Calculated properties

α-cristobalite SiO₂(101) with 4.9 single Si-OH groups per nm², reaction O-WCl4* + H2O2 → O-WCl3(OOH)* + HCl (co-reactant's ligand exchange; following O-H* + WCl5 → O-WCl4* + HCl; the grafted W is bonded to one O and one OH of the surface), 1.63 nm² supercell; r²SCAN+rVV10; zero-point energy correction to the adsorption energy before reaction: 0.06 eV; change in zero-point energy from the separated reactants to the separated products: -0.15 eV
decomposition of Si₃H₈* to SiH₃SiH₂SiH₂* + H* over silicon-terminated NiSi₂(111) with preadsorbed nickel (15.6 atoms/nm²), supercell area of 1.15 nm²; RPBE//rev-vdW-DF2 (remark: an adsorbate has partly split; an adsorbed state may be short-lived); reverse activation barrier from the separately adsorbed products: 0.78 eV
free-standing TiO₂(100) thin film (rutile, P42/mnm, 6 cation layers), 2×2 cell (54 Å²), 1 O on each side, each exchanged for 2 Cl; one-shot HSE06 on r²SCAN+rVV10 orbitals and geometries (remark: not checked against measurements; one-shot gaps come out too wide in this compound; the k-mesh can miss a band edge); depth of the conduction band minimum below the vacuum level, averaged over both faces: 4.83 eV; calculated VBM–CBM gap (counting any surface states): 4.00 eV
a-InGaZnO (In:Ga:Zn = 1:4:1), O atom (bonded to 1 In and 2 Ga; 3.00 Å from the defect) at an O vacancy (charge +2; the missing O was bonded to 2 Ga and 1 Zn; nearest metals Ga at 2.3 Å, Zn at 2.4 Å, Ga at 2.6 Å, Ga at 3.5 Å and Ga at 3.6 Å); r2SCAN (remark: not checked against measurements; a learned potential made the glass; without the cell's charged background, about 0.2 eV higher per unit of positive charge; with the core hole its sign may differ); O 1s BE shift (initial state only) vs. mean O BE of the defect-free film: 0.26 eV; initial-state O 1s core-level shift (CLS) from the same atom's binding energy in the pristine structure: 0.37 eV
indium zinc oxide (amorphous, 1 In per 1 Zn), O atom (bonded to 4 In at 2.11 to 2.27 Å), undefected host, quenched structure no. 7; HSE06 on r²SCAN geometries (remark: such values missed their lab check; a learned potential made the glass; the sign means little, as η is near 1); ¹⁷O C_Q: 1.56 MHz
the aqueous cleavage of the Si-N bond of SiF3-NHBH2 (a cluster model of SiBN) by F⁻, 3 further explicit waters, etchant at 1 mol/L, associative path; DLPNO-CCSD(T)/CBS//B3LYP-D4 plus ωB97M-V/SMD solvation (remark: this method missed its lab check; no saddle was found, so a constrained structure stands in for it); ΔG of TS1 for Si-F bond formation at 25 °C with respect to the separate reactants: 23.9 kJ/mol
second transition state in the aqueous cleavage of the Ge-Si bond of Ge(SiH3)3-SiH3 (a cluster model of SiGe) by F⁻ with NH4⁺, 3 further explicit waters, etchant at 1 mol/L, its parts already together, direct path with no adduct; at this point: H transfer; ωB97M-V/SMD//B3LYP-D4; IAO-derived charge of the germanium center: 0.34 e; intrinsic atomic orbital (IAO) charge of the departing silicon: 0.01 e
Ru2Al3 [I4/mmm], Li migration by the vacancy mechanism, on Al's site, paired with a vacancy of Al; PBEsol on r²SCAN geometries (remark: not checked against measurements); solute–vacancy binding enthalpy at 0 K (positive when the pair is bound): -0.09 eV
a-In₂O₃, In atom (bonded to 5 O; 3.38 Å from the defect) at an O vacancy (charge 0; the missing O was bonded to 3 In; nearest metals In at 1.9 Å, In at 2.0 Å, In at 2.3 Å, In at 2.5 Å and In at 3.4 Å); LAK on r²SCAN geometries (remark: such values missed their lab check, which had only other elements; a learned potential made the glass; it may ionize in a larger cell; includes a lasting rearrangement of the glass); C_Q(¹¹⁵In): -204 MHz
the aqueous cleavage of the Si-O bond of Si(OSiH3)2(OH)-OH (a cluster model of SiO2) by HF, 3 further explicit waters, etchant at 1 mol/L, associative path; DLPNO-CCSD(T)/CBS//B3LYP-D4 plus ωB97M-V/SMD solvation (remark: this method missed its lab check); ΔG(TS2, 3 H transfers) vs. separated reactants at 25 °C: 62.6 kJ/mol; relative free energy ΔG of the adduct INT3 at 25 °C with the separated reactants as reference: 26.2 kJ/mol
ZnO, silver–vacancy defect pair (Ag(Zn)–V(Zn)), total magnetic moment 2 μB for q = +1 and 1 μB for q = 0; HISS (remark: the spin is unsure; a lower electronic state was found; other motions may carry the capture; such barriers missed their lab check, and real ones can be far lower); nonradiative electron capture barrier in the Marcus approximation, charge state +1 before capture: 0.71 eV
InF₃ + SiH₂Cl₂ → In(SiHCl₂)F₂ + HF (silylation, gas phase); transition-state theory with Eckart tunneling on ωB97M-V//ωB97X-D3(BJ) (remark: not checked against measurements); log10 of the per-collision reaction probability at 100 °C in the high-pressure limit: -16.9; log10 of the per-collision reaction probability at 200 °C in the high-pressure limit: -14.3; log10 of the per-collision reaction probability at 300 °C in the high-pressure limit: -12.6; log10 of the per-collision reaction probability at 400 °C in the high-pressure limit: -11.4
ordered Hf₀.₅Zr₀.₅O₂ [Pc], tungsten–hydrogen defect pair (W(Hf)–Hᵢ), spin-polarized, total moment 1 μB at charge state 0 and 2 μB at charge state -1, not the lowest-energy structure but a metastable one at charge state 0; DD-r²SCAN; generalised configuration coordinate offset ΔQ between the 0 and -1 charge states: 2.19 amu^½ Å; ΔR_max between charge states 0 and -1: 0.13 Å
Hf₀.₂₅Zr₀.₇₅O₂:Sc (Pca2₁, 6.25% cation-site substitution, 1.56% of O sites vacant for charge balance), unstressed, one Zr₂₃Hf₇Sc₂O₆₃ SQS, +P to −P along the lowest unconstrained path located, 32 f.u. switched; r²SCAN+rVV10 (remark: not checked against measurements; its saddle is one of uniform reversal); switching barrier Eb: 32.6 meV per formula unit
adsorbed Rh(C₂H₄)₂ on RhAl(110) (mixed Al/Rh termination, AlCl precoverage 5.9 nm⁻²), supercell area of 1.01 nm²; RPBE//rev-vdW-DF2 (remark: the same calculation in rev-vdW-DF2 missed its lab check on clean surfaces); formation energy referenced to solid Rh and gas-phase CH₄ and H₂: 4.61 eV; change in adsorption energy relative to the clean surface (positive = weaker binding): 0.29 eV
GaN, iron–phosphorus defect pair (Fe(Ga)–P(N)), charge 0, spin 5/2, about C3v symmetry, nucleus: Ga with 4 N at 1.93 to 1.96 Å, 2.94 Å from the atom with the most spin, mean of 3 alike; HSE06; CQ(⁶⁹Ga): -6.73 MHz; asymmetry of the EFG tensor: 0.21; Voronoi spin population of the atom: 0.007 electrons; net s-electron spin within the atom's projector augmented-wave sphere: 0.002 electrons; PAW-sphere p spin population of the atom: 0.002 electrons; integrated d spin density inside the atomic PAW sphere: 0.004 electrons
single Pd adatom at an A step (with a square microfacet) of Ti(0001); transition-state theory on PBEsol (remark: the same calculation in r2SCAN+rVV10 missed its lab check on barriers); per-path rate constant for hopping along the foot of the step at 25 °C: 1.6e+08 s⁻¹; per-path rate constant for hopping along the foot of the step at 100 °C: 1.1e+09 s⁻¹; per-path rate constant for hopping along the foot of the step at 250 °C: 9.5e+09 s⁻¹; per-path rate constant for hopping along the foot of the step at 400 °C: 3.2e+10 s⁻¹
clean Si(001)-(2×1) surface, reaction B(CH3)3(g) → B(CH3)2* + CH3* (dissociative adsorption; the two halves go to the two atoms of one dimer) at whichever two nearby dimer atoms give the lowest path (bare Si and bare Si), cell area 2.36 nm²; r²SCAN+rVV10; final-state B–Si bond length (new bond): 2.03 Å; final-state C–Si bond length (new bond): 1.89 Å
unmodified NiAl (110) surface, ordered monolayer of the sulfonic acid C4H10O3S (R-SO3H → RSO3* + ½ H2, R = butyl); optB88-vdW on rev-vdW-DF2 geometries (remark: this kind of calculation missed its lab check); grafting density that minimizes the energy per molecule (candidates 3.46 and 4.33): 3.46 molecules/nm²
hydroxylated MgO(111), with 13.1 bridging OH per nm², band of the skeletal bend at N bonded to two C and Hf (mixed with the antisymmetric Hf-N stretch of N bonded to two C and Hf; rock of CH3 bonded to N; one mode per cell) at the reacting site after the step O-H* + Hf(NMe2)4 → O-Hf(NMe2)3* + HNMe2, 0.9 nm² surface cell; r²SCAN+rVV10 (remark: the product may have lower forms); participation of the named motion in the band: 28 %
thermal ALD of Ti5Si3 on Si/Ti-terminated Ti5Si3(0001) from Ti(N(CH3)2)2Cl2, then SiH4, then H2, doses: 10 Pa for 2 s then 100 Pa for 10 s then 100 Pa for 10 s, with 5 s purges; a mean-field microkinetic model on RPBE//rev-vdW-DF2 (worse than guessing on published processes) (remark: this model missed its lab check; growth from the precursor alone may be false; the model has no sink for the precursor's carbon, so any that stays limits growth; self-limited growth); net Si loading per cycle at T = 200 °C: 0.31 atoms/nm²; net Ti loading per cycle at T = 200 °C: 0.39 atoms/nm²
CuAl₂ [I4/mcm], substrate-free layer, 3.11 nm thick, parallel to the (110) plane, atomic layers: 29, termination: Al on both faces, as-cut spacing to next Al layer: 1.35 Å, adsorbate: ordered F on top face, coverage: 4.9 atoms/nm², temperature: 300 K, transport direction: [001], projection: atomic spheres; r2SCAN; fraction of the ballistic conductance carried by layer 6 from the top (Al): 1.4 %; fraction of the ballistic conductance carried by layer 7 from the top (Cu): 7.4 %; fraction of the ballistic conductance carried by layer 8 from the top (Al): 1.5 %; fraction of the ballistic conductance carried by layer 9 from the top (Al): 3.2 %; fraction of the ballistic conductance carried by layer 10 from the top (Al): 1.5 %; fraction of the ballistic conductance carried by layer 11 from the top (Cu): 8.0 %
O interstitial near the Al₂SiO₅/GaN(0001) interface, 0.0 Å into the amorphous Al2SiO5 from interface 2, the N face, (000-1), of GaN against Al2SiO5, bonded to 1 Al + 3 Ga at charge +2, bonded to 1 Ga + 2 Si at charge -2; HSE06 (remark: one site in one model; this method missed its lab check; includes rebonding); mass-weighted structural difference between the equilibrium geometries in charge states 0 and -2: 8.8 amu^½ Å
GaAs, iridium at the gallium position, total magnetic moment 2 μB for q = 0 and 3 μB for q = -1; r2SCAN (remark: the spin is unsure; this method missed its lab check); (0/−1) acceptor level above the valence band: 0.71 eV; (0/−1) acceptor level below the conduction band: 0.25 eV
lone Bi ad-atom directly on InP(110), with no layer in between; r²SCAN+rVV10 (remark: this method missed its lab check on barriers); Ed (hopping, second easiest direction): 1.074 eV
TiSi [Pnma], yttrium at the silicon position; PBEsol on r²SCAN geometries (remark: not checked against measurements); defect formation energy of dissolved Y, chemical potentials fixed by bulk Y and bulk Si: 4.60 eV
the reaction Rh(EtCp)(CO)2* → Rh(cyclo[C(CHCH3)CHCHCHCH])(CO)2* + H* on Rh(111) precovered with 7.6 CO per nm², 1.57 nm² cell; harmonic transition-state theory on r²SCAN+rVV10//rev-vdW-DF2 (remark: the same calculation in rev-vdW-DF2 missed its lab check on clean surfaces' barriers; the slab's lower magnetic state isn't used; may be too fast, as any rise to the separated fragments isn't counted); log₁₀ of the forward rate constant kf (s⁻¹) at 200 °C: 7.7; log₁₀ of the forward rate constant kf (s⁻¹) at 300 °C: 8.4; log₁₀ of the forward rate constant kf (s⁻¹) at 400 °C: 8.9
a-InGaZnO (In:Ga:Zn = 1:3:2), Ga atom (neighbours O at 1.80, 1.85, 1.98 and 2.07 Å; nearest metal Ga at 2.73 Å; 4.94 Å from the defect) at an O vacancy (charge +1; the missing O was bonded to 3 Ga; nearest metals Ga at 2.1 Å, Ga at 2.5 Å, Ga at 2.6 Å, Zn at 2.7 Å and Ga at 3.5 Å); HSE06 on r²SCAN geometries (remark: a learned potential made the glass; this form is never the stable one in HSE06); s-channel spin population in the atom's projector augmented-wave sphere: 0.028 electrons; atomic p spin population (PAW sphere): 0.054 electrons; on-site d spin population (PAW sphere): 0.017 electrons
Al(acac)(CH₃)/Ru(101̄1) adsorption complex, acac: acetylacetonate; RPBE//rev-vdW-DF2 (remark: the same calculation in rev-vdW-DF2 missed its lab check); E_f (vs. Al(s), CH₄(g), H₂O(g), H₂(g)): 4.32 eV
a-Ga₂O₃, Ga atom (bonded to 4 O; 3.93 Å from the defect) at an O vacancy (charge 0; the missing O was bonded to 3 Ga; nearest metals Ga at 1.4 Å, Ga at 1.6 Å, Ga at 2.3 Å, Ga at 3.1 Å and Ga at 3.6 Å); LAK on r²SCAN geometries (remark: such values missed their lab check; a learned potential made the glass; the sign means little, as η is near 1); ⁷¹Ga quadrupolar coupling constant C_Q: -25.3 MHz
distorted, bare (100) slab of cubic TaN, Cl atom (bonded to Mo, and to Ta of the surface; Cl-Mo 2.44 Å, Cl-surface Ta 2.41 Å; one of 2 alike) of intact adsorbed MoCl5, coverage = 0.65/nm2; r²SCAN on r²SCAN+rVV10 geometries (remark: the thin slab distorts; the surface is metastable, as it has a lower form; may be in another magnetic state); Cl Bader charge (ground state): -0.56 e; Bader charge on Cl in the core-hole state, including the charge of the hole: -0.03 e; ΔN_Bader of the adsorbate (core-hole state minus ground state, overestimates charge transfer): 0.66
gallium zinc oxide (amorphous, 1 Ga per 1 Zn), O atom (bonded to 2 Ga and 1 Zn; 2.75 Å from the defect) at interstitial H (charge +1; as a hydroxyl; nearest metals Zn at 2.3 Å, Ga at 2.6 Å, Ga at 2.6 Å, Zn at 2.6 Å and Zn at 2.7 Å); LAK on r²SCAN geometries (remark: such values missed their lab check; a learned potential made the glass); ¹⁷O C_Q: 3.53 MHz